compound, space group, system, theory, remark, result
BaAlP2O8, P-3m1, "P-site Te, Te doping level: 16.7%", AM05, -, electronic density of states near the Fermi level (within about 0.4 eV) 0.508 states/eV per atom
HfTaC2, R-3m, "neutral Ta antisite on the Hf site, calculated in a cell of 28 atoms", rSCAN, -, electronic density of states near the Fermi level (within about 0.4 eV) 0.261 states/eV per atom
Si2Sb2TeS5, P1, -, HSEsol, -, calculated bandgap 1.30 eV
BaCu2S2, I4/mmm, "La substituting for Ba, 1 in 5", r²SCAN, "doubtful: the moment doesn't fit the electron count, so bands are partly filled on this k-mesh", net μ_spin per cell 0.778 μB; largest on-site spin moment 0.245 μB
SrSeO3, Pnma, "(100) surface, 18.7 Å film", r²SCAN, -, ionization energy 5.78 eV
ZnCdMnNbO6, P1, -, r2SCAN+rVV10, -, ΔEf -2.14 eV per atom
RhGaSe3, P21/m, -, r2SCAN+D3(BJ), doubtful, electron band mass 0.55 m_0
Rb2PdO2, Immm, "(010) surface, 9.2 Å film", MS0, -, ionization energy 2.83 eV